compound  space group  case  functional  result
cubic Li2MgIn  No. 225  -  r²SCAN  unit-cell edge length a 6.674 Å; density 3.418 g cm⁻³; average nearest-neighbor distance 2.890 Å; shortest interatomic distance 2.890 Å
monoclinic CdIn4Sb4S  No. 8  -  r²SCAN  unit-cell edge length a 7.913 Å; lattice parameter b 4.571 Å; c 18.66 Å
orthorhombic HfCoGe  No. 62  -  r²SCAN  unit-cell edge length a 6.454 Å; lattice parameter b 3.891 Å; c 7.139 Å; density 11.49 g cm⁻³; average nearest-neighbor distance 2.492 Å; shortest interatomic distance 2.377 Å
trigonal SrLa3Al8  No. 156  gallium incorporated on the aluminum sublattice (site 1 of 4), 1 in 24  r²SCAN  unit-cell edge length a 5.758 Å; c 9.478 Å; mean distance between the dopant and its 6 nearest neighbours 2.899 Å; relative change in volume per atom -0.058 %